Compound & Symmetry & Case & Functional & Remark & Result \\
\hline
tetragonal LaRhSn₃ intermetallic & I4mm, tetragonal & - & r2SCAN+D3(BJ)-ATM+SOC & doubtful: it includes the strain energy of another functional's geometry & heat of formation -0.72 eV per atom \\
orthorhombic Rb₂AgVSe₄ (rubidium silver vanadium selenide) & Fddd, orthorhombic & (100)-oriented surface, film thickness 4.4 Å & HSE06 & - & E_vac − E_VBM 4.88 eV \\
tetragonal Sc₄AsS₃ & I4/mmm, tetragonal & (100)-oriented surface, film thickness 10.4 Å & r2SCAN+D3(BJ)-ATM & - & surface energy σ 0.83 J/m2 \\
AuBi₂As (gold bismuth arsenide) & - & thin (112̄0)-oriented layer, with a thickness of about 10 Å, orientation given in the ordered crystal's own axes & PBEsol & doubtful & near-Fermi-level density of states (DOS, window half-width ≈ 0.2 eV) 0.440 states/eV per atom \\